DFT results

Bi$_2$Ba$_2$O$_2$Se$_3$ (C2/m, No. 12), electrons in the conduction band by r²SCAN with spin–orbit coupling (remark: The undoped crystal's own electrons and holes change the coefficient by 10 μV/K or more up to 10¹⁸ per cm³ at 900 K, and the second set's often at heavier doping and lower temperature too. Those values hang on the gap, and on giving electrons and holes the same relaxation time. r2SCAN usually makes a gap too narrow. HSE06 gives these bands a gap of 1.42 eV) -> maximum power factor divided by relaxation time at 300 K 15 ×10¹⁰ W/(m K² s), maximum power factor divided by relaxation time at 600 K 27 ×10¹⁰ W/(m K² s), maximum power factor divided by relaxation time at 900 K 33 ×10¹⁰ W/(m K² s)
double perovskite ErBa$_2$SbO$_6$ by DFT (r2SCAN) -> F$_{vib}$ including zero-point energy at 50 K 54 meV atom⁻¹, F$_{vib}$ including zero-point energy at 100 K 52 meV atom⁻¹, F$_{vib}$ including zero-point energy at 200 K 39 meV atom⁻¹, F$_{vib}$ including zero-point energy at 298 K 17 meV atom⁻¹, F$_{vib}$ including zero-point energy at 600 K -88 meV atom⁻¹, F$_{vib}$ including zero-point energy at 1000 K -283 meV atom⁻¹